Computed values

non-crystalline InGaZnO4 formed by cooling at 270 kelvin per picosecond, In atom (bonded to 6 O; 3.56 Å from the defect) at an O vacancy (charge 0; the missing O was bonded to 2 In and 1 Ga; nearest metals Ga at 1.1 Å, In at 2.0 Å, In at 3.0 Å, Zn at 3.2 Å and In at 3.6 Å) / LAK on r²SCAN geometries (remark: such values missed their lab check, which had only other elements; a learned potential made the glass; includes a lasting rearrangement of the glass) / quadrupole coupling C_Q of ¹¹⁵In: -125 MHz
amorphous oxide with a metal composition of In:Ga:Zn = 10:1:1, In atom (with a share of the trapped electrons; neighbours O at 2.18, 2.22, 2.24, 2.30 and 2.63 Å; nearest metal In at 3.15 Å; 1.86 Å from the defect) at an O vacancy (charge 0; the missing O was bonded to 2 In and 1 Zn; nearest metals In at 1.7 Å, In at 1.9 Å, Zn at 2.1 Å, In at 3.4 Å and In at 3.5 Å) / LAK on r²SCAN geometries (remark: such values missed their lab check, which had only other elements; a learned potential made the glass; it may ionize in a larger cell) / quadrupole coupling C_Q of ¹¹⁵In: -110 MHz / field-gradient asymmetry η: 0.64
amorphous In-Ga-Zn oxide (In:Ga:Zn = 2:1:1), In atom (bonded to 5 O at 2.05 to 2.20 Å), defect-free, quenched sample 7 / HSE06 on r²SCAN geometries (remark: such values missed their lab check, which had only other elements; a learned potential made the glass; the sign means little, as η is near 1) / quadrupole coupling C_Q of ¹¹⁵In: 144 MHz
a-In2O3, In atom (bonded to 6 O at 2.01 to 2.48 Å), defect-free, quenched sample 1 / HSE06 on r²SCAN geometries (remark: such values missed their lab check, which had only other elements; a learned potential made the glass) / quadrupole coupling C_Q of ¹¹⁵In: -273 MHz
amorphous In-Zn oxide (In:Zn = 1:2), In atom (bonded to 6 O; 3.63 Å from the defect) at an O vacancy holding two H (charge +2; as one H on metal and a hydroxyl; the missing O was bonded to 2 In and 2 Zn; nearest metals Zn at 1.9 Å, In at 2.0 Å, In at 2.3 Å, Zn at 3.0 Å and Zn at 3.5 Å) / HSE06 on r²SCAN geometries (remark: such values missed their lab check, which had only other elements; a learned potential made the glass) / quadrupole coupling C_Q of ¹¹⁵In: -179 MHz